Simulation summary

Compound  Symmetry  Theory  Formation enthalpy [eV per atom]
orthorhombic NiY2Si3  No. 69  r²SCAN  -0.91